Computed values

Si (space group Fd-3m), Hf_Si at the perfect screw dislocation, Burgers vector 1/2⟨110⟩, line along ⟨110⟩, core structure: glide set, reconstructed with a double period, one defect per 15.4 Å of line by r²SCAN (remark: this method missed its lab check) => binding energy to the dislocation (positive if they attract, Fermi level 0.21 eV above the valence band) 1.69 eV, binding energy to the dislocation (positive if they attract, Fermi level 0.57 eV above the valence band) 1.69 eV
amorphous Ga-Zn oxide (Ga:Zn = 1:5), Zn atom (bonded to 4 O; 2.54 Å from the defect) at interstitial H (charge -1; as a hydroxyl; nearest metals Zn at 2.5 Å, Zn at 2.5 Å, Zn at 3.3 Å, Zn at 3.4 Å and Zn at 3.6 Å) by r²SCAN (remark: such values missed their lab check; a learned potential made the glass; it may ionize in a larger cell; metals trap two of the electrons, and in HSE06 such forms are almost never as stable as charge +1) => quadrupole coupling C_Q of ⁶⁷Zn 12.7 MHz, field-gradient asymmetry η 0.53
amorphous HfO2 with 6.7 OH per nm², then modified (added HCl: 0.8 per nm²), recoil ejection of H2O from the surface, surface-normal impulse toward the vacuum on all of H2O, linked to the slab by 1 O–Hf bond, its O located 0.73 Å below the uppermost atom, 1.19 nm² cell at 0 K by PBEsol on r2SCAN geometries (remark: not checked against measurements; a learned potential made the glass) => frozen-atom removal energy (to take neutral H2O far away with every atom frozen) 2.20 eV
the aqueous cleavage of the In-P bond of In(OH)2(H2O)-PH2 (a cluster model of InP) by acid hydrolysis with H3O⁺, 1 further explicit water, etchant at 1 mol/L, hydrolysis by LC-ωPBE-D3(BJ)/SMD//B3LYP-D4 (remark: this method missed its lab check; includes the metal's uptake of water; the metal may hold too few waters; with so few waters the separated reactants lie too high, so the etchant seems too reactive) => Gibbs energy of the reactant complex relative to the separated reactants (25 °C) -53.1 kJ/mol, Gibbs energy of the first transition state relative to the separated reactants (2 H transfers, 25 °C) 40.2 kJ/mol, Gibbs energy of the intermediate relative to the separated reactants (with the bond whole and no new group other than water on the metal, 25 °C) -28.6 kJ/mol, Gibbs energy of the second transition state relative to the separated reactants (In-P breaks, 25 °C) -5.7 kJ/mol, Gibbs energy of the product complex relative to the separated reactants (25 °C) -10.3 kJ/mol
interstitial oxygen close to the interface of SiO2 with the (1-100) face of 4H-SiC, depth 1.8 Å in 4H-SiC (interface 2), coordination 1C+1Si for q = +2, 3Si for q = -2 by HSE (remark: one site in one model; the defect moves or rebonds away from this site) => net spin moment (charge state 0) 0.00 μB, length of the O atom's shortest bond, to Si (charge state 0) 1.600 Å, intrinsic atomic orbital (IAO) charge of the O atom (charge state 0) -0.89 e
a single Ti adatom on Rh(111) under 1.5% of biaxial compression by r2SCAN+rVV10 (remark: not checked against measurements; the slab's magnetism may be an artefact) => hopping diffusion barrier in the easiest direction 0.295 eV
pre-reaction complex for the gas-phase abstraction reaction IrH(PF3)4 + NH2 → Ir(PF3)4 + NH3, S = 1/2 by r2SCAN-D4//ωB97X-D3(BJ) (remark: not checked against measurements; strong spin-orbit coupling is left out) => enthalpy at 298 K relative to the separated reactants -6.6 kJ/mol
reaction Si3H8* → SiH3SiH2* + SiH3* on Si-terminated IrSi(011) (axes b < a < c) precovered with 5.1 F per nm², simulation cell of 1.57 nm² in the surface plane by harmonic transition-state theory on rev-vdW-DF2 (remark: this method missed its lab check on clean surfaces' barriers; an adsorbed state may be short-lived; it may split as it lands; the surface itself rearranges; only an estimate, as no saddle converged; further bonds break past the saddle) => log10 of the forward rate constant in s⁻¹ (200 °C) 8.8, log10 of the forward rate constant in s⁻¹ (300 °C) 9.3, log10 of the forward rate constant in s⁻¹ (400 °C) 9.6
bare Ru(0001), band of the C-C stretch of CH bonded to two C and Ru (mixed with the bend of CH bonded to two C and Ru; the highest in wavenumber of 3 such; 2 modes per cell) at the reacting site before the step C5H5* → C5H4* + H* (earlier: Cp is adsorbed alone), 1.0 nm² cell by rev-vdW-DF2 => mean length of the stretching bonds 1.459 Å
HfZrO4 (space group Pc), C on O's site next to Sr on Hf's site, polar orthorhombic phase, Hf and Zr in alternate (001) planes, charge +1, spin 1/2, on the O site with 2 Hf and 2 Zr at a mean 2.19 Å, about C1 symmetry, nucleus: O with 1 C at 1.39 Å, 2 Hf at 2.18 to 2.34 Å and 1 Zr at 2.31 Å, 1.39 Å from the atom with the most spin by HSE (remark: this charge is never the stable one) => isotropic ¹⁷O hyperfine coupling a -10.8 MHz, axial ¹⁷O hyperfine coupling b (A∥ = a + 2b) -14.7 MHz, quadrupole coupling eQVzz/h of ¹⁷O -6.69 MHz, field-gradient asymmetry η 0.35, net spin on the atom (in its Voronoi cell) 0.086 electrons, net s spin on the atom (in its PAW sphere) 0.001 electrons
initially bare Al(100), after adsorbing 3.1 I per nm², removal of one surface atom as AlI(g), 1.27 nm² cell by rev-vdW-DF2//r2SCAN+rVV10 (remark: not checked against measurements; a rebuilt layer, which a real surface needn't reach; an upper bound) => removal energy (at the easiest site found, with any ligands taken from the surface) 1.95 eV
AlHF adsorbed on Al-terminated D023-ZrAl3(110) by RPBE//rev-vdW-DF2 (remark: the same calculation in rev-vdW-DF2 missed its lab check) => formation energy (against Al(s) and HF(g)) -1.72 eV